Simulation summary

Compound & Symmetry & System & Method & Atomic volume [Å3/atom] \\
\hline
Ta$_{3}$WAl$_{12}$ & No. 71 & +3% biaxial strain in the (001) plane & PBEsol & 16.2 \\
Ga$_{2}$F$_{3}$ & No. 12 & at 8 GPa & HSE06 & 13.0 \\
SiC$_{2}$N$_{4}$ & No. 224 & +1% biaxial strain in the (001) plane & PBEsol+D3(BJ) & 21.1 \\
NaBrF$_{2}$ & No. 166 & -1.2% biaxial strain in the (0001) plane & r2SCAN & 17.6 \\
AgCuHgSnTe4 & I-4 & - & r2SCAN & 32.0 \\
Na$_{3}$Ba$_{3}$P$_{2}$Bi & No. 189 & at 3 GPa & PET-OMat-S (machine-learned potential) & 28.9 \\
Sn$_{2}$AsP & No. 38 & - & PBEsol & 23.0 \\
RbYbSe$_{2}$ & No. 166 & -1% biaxial strain in the (0001) plane & OFR2 & 28.3 \\
Au$_{8}$In & No. 139 & - & r2SCAN & 17.9 \\
PbGe$_{4}$S$_{2}$Te$_{3}$ & No. 8 & - & SevenNet-l3i5 (machine-learned potential) & 27.1 \\
BAl2N2As & P3m1 & - & HSE06 & 11.6 \\
KTiSe$_{2}$ & No. 15 & - & PET-OMat-S (machine-learned potential) & 32.4 \\
Hf3ZrO8 & R-3m & at 10 GPa & MACE-MPA-0+D3(BJ) (machine-learned potential) & 10.5 \\
TiSnPtTe$_{6}$ & No. 8 & -2.4% biaxial strain in the (010) plane & r2SCAN+rVV10 & 28.2 \\
CsTcF$_{6}$ & No. 166 & +1.5% biaxial strain in the (0001) plane & r2SCAN & 18.2 \\
Y$_{4}$Zn$_{4}$AlPb & No. 83 & -2.4% biaxial strain in the (100) plane & r2SCAN & 21.7 \\
GeSi$_{3}$C$_{3}$Sn & No. 156 & -2% uniaxial strain along [0001] & rMS-RPBEl & 14.1 \\
Hg7S2Te5 & R3m & at 1.5 GPa & Stillinger-Weber (force field) & 30.0 \\
Ba$_{2}$SrCu$_{3}$As$_{3}$ & No. 155 & R32 order with 67% unlike pairs & r2SCAN & 24.2 \\
BaSr2AlO4F & I4/mcm & -1.6% biaxial strain in the (110) plane & r2SCAN+D3(BJ)-ATM & 14.4 \\
boron antimonide (BSb) & No. 136 & - & r2SCAN & 19.1 \\
Pb$_{3}$Hg$_{3}$S$_{2}$Te$_{4}$ & No. 99 & - & PET-OMat-S (machine-learned potential) & 31.0 \\
Au$_{2}$CdSiSe$_{4}$ & No. 31 & - & PBEsol & 24.4 \\
Ga$_{2}$Al$_{2}$As$_{3}$Sb & No. 156 & - & PBEsol & 24.2 \\